Simulation summary

The (100) surface of Ba3Nb4O12 in Im-3m was studied in PET-MAD, on structures that it relaxed and DFT didn't (remark: on the Ba3O4 side of (100), O next to Ba, H to Ba and O), where its ΔE‡(H2O* dissociation, MLIP//MLIP) equals 0.05 eV and its energy of the H2O dissociation transition state, optimised and evaluated with a machine-learned interatomic potential equals -0.83 eV.
Within PET-MAD, on structures that it relaxed and DFT didn't, the BaNb7O9 (001) surface in No. 123 (remark: on the BaO side of (001), O next to Ba, H to Ba and O) is found to have a ΔE‡(H2O* dissociation, MLIP//MLIP) of 0.04 eV and an energy of the H2O dissociation transition state, optimised and evaluated with a machine-learned interatomic potential of -0.84 eV.